Calculated properties

LDA against the same mixture run on ordered Rb0.5K0.5Sn2 (Cm, no. 8), compare: mixture finished: LDA energy relative to the mixture of competing phases = -1 meV atom⁻¹
HSE06 run on mercury tantalum fluoride (Hg3Ta2F12) (C2/m, no. 12) (remark: without LO-TO splitting) finished: ω_max(Γ) = 703 cm⁻¹
r²SCAN, of the electrons alone, at long wavelengths run on zinc(II) chloride (ZnCl2) (R3, no. 146) finished: birefringence Δn = 0.005, index of refraction = 1.634; vs measured: ZnCl2 (α, I-42d): refractive index = 1.713 (at 589 nm, higher of two principal indices)
r2SCAN run on potassium tungsten oxide (KW2O6) (P4/mmm, no. 123) finished: density ρ = 7.26 g/cc, ΔE vs. competing phases = 31 meV atom⁻¹, E_coh = 6.10 eV/atom, D(EF) = 0.16 per eV per atom
r2SCAN run on K2O7Si2Sn2 (P-3m1, no. 164) finished: average volume per atom = 15.7 Å3/atom
r2SCAN run on gadolinium nickel boride (GdNi4B4) (P4_2/n, no. 86) finished: bulk modulus B0 = 202 GPa
r2SCAN run on cubic rubidium magnesium trifluoride finished: average volume per atom = 13.4 Å3/atom
r2SCAN run on orthorhombic CsPbCl3 (Pnma) finished: E_form = -1.78 eV/atom